| crystal | symmetry | system | theory | remark | result |
|---|---|---|---|---|---|
| CrIr3 | Pm-3m | +0.75% biaxial strain in the (110) plane | LDA | - | net magnetization 0.28 Bohr magnetons per atom |
| La2InGe | #225 | - | WC | doubtful: it includes the strain energy of another functional's geometry | formation energy from the elements -0.54 eV/atom |
| YPd2Al | #194 | - | PBEsol+DMFT | - | theoretical band gap 0.00 eV |
| CsRbCaCl4 | #107 | +2.4% equibiaxial strain in (001), other strain components zero | HSE06 | - | theoretical band gap 6.16 eV |